Calculations on a Zn atom (bonded to 4 O; 2.27 Å from the defect) at an O vacancy holding one H (charge +1; as H on metal; the missing O was bonded to 1 Ga and 2 Zn; nearest metals Ga at 1.7 Å, Zn at 2.2 Å, Zn at 2.3 Å, Ga at 3.2 Å and Ga at 3.4 Å) in amorphous InGaZnO4 with HSE06 on r²SCAN geometries (remark: such values missed their lab check; a learned potential made the glass; the sign means little, as η is near 1) yield a ⁶⁷Zn quadrupolar coupling constant C_Q of 40.7 MHz.